At the RPBE ΔSCF on r2SCAN+rVV10 geometries level, a surface Ir atom (bonded to 9 Ir, and to N of the adsorbate; 0.1 Å above the adsorbate-free surface's top heavy atom) beside intact adsorbed NMe3 on clean (111) surface of iridium (coverage 0.98 per nm²) (remark: its lab check passed, but had no case like this) shows a core-level Ir 4f7/2 binding energy (from the Fermi level, calibrated to one measured line) of 60.61 eV and a core-level Ir 4f7/2 binding-energy shift (relative to the substrate's own line) of -0.19 eV.